Calculated properties

At the HISS level, a rhodium-on-hafnium substitution (Rh_Hf) in baddeleyite-type HfO2 (μ_tot(q = -3) = 0 μB, μ_tot(q = -4) = 1 μB, q = -3 in a metastable atomic configuration) (remark: a lower electronic state was found; one charge is never the lowest (negative U); such values missed their lab check) shows a lattice relaxation energy in charge state -3, starting from the relaxed structure of charge state -4 of 1.46 eV, a Huang-Rhys parameter for charge state -3, from the relaxed geometry of charge state -4 of 41, a 1D effective phonon energy ħΩ, charge -3, -3/-4 CCD of 31 meV, a lattice relaxation energy in charge state -4, starting from the relaxed structure of charge state -3 of 1.60 eV, a Huang-Rhys parameter for charge state -4, from the relaxed geometry of charge state -3 of 52 and a 1D effective phonon energy ħΩ, charge -4, -3/-4 CCD of 27 meV.
According to HISS, a germanium-on-nitrogen substitution (Ge_N) in β-Si3N4 (N site with Si coordination number 3 and average bond distance 1.74 Å, supercell moment 0 μB for charge +3, 1 μB for charge +2, metastable atomic arrangement for charge +2) (remark: it has rearranged away from the named sites; one charge is never the lowest (negative U); such values missed their lab check) has a lattice relaxation energy in charge state +3, starting from the relaxed structure of charge state +2 of 1.18 eV, a Huang-Rhys parameter for charge state +3, from the relaxed geometry of charge state +2 of 54, a 1D effective phonon energy ħΩ, charge +3, +3/+2 CCD of 18 meV, a lattice relaxation energy in charge state +2, starting from the relaxed structure of charge state +3 of 1.49 eV, a Huang-Rhys parameter for charge state +2, from the relaxed geometry of charge state +3 of 51 and a 1D effective phonon energy ħΩ, charge +2, +3/+2 CCD of 26 meV.
At the DD-r2SCAN level, a copper-on-silicon substitution (Cu_Si) in 4H-SiC (space group No. 186) (at a hexagonal (h) Si lattice site, total spin moment 2 μB in the +1 charge state and 3 μB in the 0 charge state) (remark: the spin is unsure; such values missed their lab check) shows a lattice relaxation energy in charge state +1, starting from the relaxed structure of charge state 0 of 0.19 eV, a Huang-Rhys parameter for charge state +1, from the relaxed geometry of charge state 0 of 2.6, a 1D effective phonon energy ħΩ, charge +1, +1/0 CCD of 52 meV, a lattice relaxation energy in charge state 0, starting from the relaxed structure of charge state +1 of 0.20 eV, a Huang-Rhys parameter for charge state 0, from the relaxed geometry of charge state +1 of 2.8 and a 1D effective phonon energy ħΩ, charge 0, +1/0 CCD of 56 meV.
According to HISS, a rhodium-on-aluminum substitution (Rh_Al) in corundum (Al2O3) (total magnetization (μB): 1 for q = -3, 0 for q = -4) (remark: one charge is never the lowest (negative U); an unsure charge correction; such values missed their lab check) has a lattice relaxation energy in charge state -3, starting from the relaxed structure of charge state -4 of 1.88 eV, a Huang-Rhys parameter for charge state -3, from the relaxed geometry of charge state -4 of 62, a 1D effective phonon energy ħΩ, charge -3, -3/-4 CCD of 26 meV, a lattice relaxation energy in charge state -4, starting from the relaxed structure of charge state -3 of 1.79 eV, a Huang-Rhys parameter for charge state -4, from the relaxed geometry of charge state -3 of 50 and a 1D effective phonon energy ħΩ, charge -4, -3/-4 CCD of 30 meV.
At the r2SCAN level, K on Ga's site in wurtzite GaN (space group P63mc) (net spin 0 μB at charge +2 and 1 μB at charge +1) (remark: the spin is unsure; may be a broken-symmetry spin state; one charge would lose its carrier to a band; from an extrapolated curve; such values missed their lab check) shows a lattice relaxation energy in charge state +2, starting from the relaxed structure of charge state +1 of 0.42 eV and a Huang-Rhys parameter for charge state +2, from the relaxed geometry of charge state +1 of 11.
According to r2SCAN, a germanium-on-silicon substitution (Ge_Si) in α-quartz SiO2 (space group No. 154) (total magnetization (μB): 0 for q = 0, 1 for q = -1) (remark: the same atoms are lower as another defect; from an extrapolated curve; such values missed their lab check) has a lattice relaxation energy in charge state -1, starting from the relaxed structure of charge state 0 of 2.61 eV.
At the HSE06 level, a silicon–tin defect pair (Si_i–Sn_Si) in Si (μ_tot(q = +1) = 1 μB, μ_tot(q = 0) = 0 μB, q = +1 in a metastable atomic configuration) (remark: one charge is never the lowest (negative U); it has rearranged away from the named sites; the pair isn't bound at some charges; such values missed their lab check) shows a lattice relaxation energy in charge state +1, starting from the relaxed structure of charge state 0 of 0.55 eV and a lattice relaxation energy in charge state 0, starting from the relaxed structure of charge state +1 of 0.23 eV.
At the HISS level, interstitial H next to interstitial O in InGaZnO4 (space group P2/m) (with its cations ordered, net spin 0 μB at charge +1 and 1 μB at charge 0, in a metastable form at charge +1) (remark: a lower electronic state was found; one charge is never the lowest (negative U); from an extrapolated curve; such values missed their lab check) shows a lattice relaxation energy in charge state 0, starting from the relaxed structure of charge state +1 of 4.59 eV.
At the HSE06 level, an arsenic-on-oxygen substitution (As_O) in beta-Ga2O3 (O site with Ga coordination number 3 and average bond distance 1.91 Å, supercell moment 1 μB for charge +2, 0 μB for charge +1, metastable atomic arrangement for charge +1) (remark: one charge is never the lowest (negative U); such values missed their lab check) shows a lattice relaxation energy in charge state +2, starting from the relaxed structure of charge state +1 of 1.08 eV, a Huang-Rhys parameter for charge state +2, from the relaxed geometry of charge state +1 of 32, a 1D effective phonon energy ħΩ, charge +2, +2/+1 CCD of 27 meV, a lattice relaxation energy in charge state +1, starting from the relaxed structure of charge state +2 of 1.11 eV, a Huang-Rhys parameter for charge state +1, from the relaxed geometry of charge state +2 of 32 and a 1D effective phonon energy ħΩ, charge +1, +2/+1 CCD of 29 meV.
According to HISS, a chromium-on-gallium substitution (Cr_Ga) in GaAs (gallium arsenide) (total magnetization (μB): 2 for q = +1, 3 for q = 0) (remark: may be a broken-symmetry spin state; such values missed their lab check) has a lattice relaxation energy in charge state +1, starting from the relaxed structure of charge state 0 of 0.13 eV, a Huang-Rhys parameter for charge state +1, from the relaxed geometry of charge state 0 of 9.8, a 1D effective phonon energy ħΩ, charge +1, +1/0 CCD of 12 meV, a lattice relaxation energy in charge state 0, starting from the relaxed structure of charge state +1 of 0.15 eV, a Huang-Rhys parameter for charge state 0, from the relaxed geometry of charge state +1 of 10 and a 1D effective phonon energy ħΩ, charge 0, +1/0 CCD of 13 meV.